First-principles data

r2SCAN on HSE06 geometries gives a nearest-neighbor B_{Si}–Ga_{Si} pair in 4H-CSi (4H polytype, charge -1, spin 1/2, on the hexagonal site of Si and the hexagonal site of Si, about C1 symmetry, nucleus: C with 4 Si at 1.88 to 1.89 Å, 2.96 Å from the atom with the most spin) (remark: in a test radical the isotropic part was over 25% off the all-electron value) an isotropic ¹³C hyperfine coupling constant of 12.2 MHz and an axial component b of the carbon-13 hyperfine tensor (A∥ = a + 2b) of 6.86 MHz.
PBEsol on HSE06 geometries predicts that vanadium (V, which isn't a vacancy) on C's site in C (space group Fd-3m) (charge 0, spin 1/2, about D2d symmetry, nucleus: C with 4 C at 1.50 to 1.56 Å, 2.58 Å from the atom with the most spin, mean of 8 alike) (remark: not a gapped ground state in this method) has an isotropic ¹³C hyperfine coupling constant of 24.1 MHz, an axial component b of the carbon-13 hyperfine tensor (A∥ = a + 2b) of 1.67 MHz and an integrated spin magnetization in the atom's Voronoi volume of 0.011 electrons.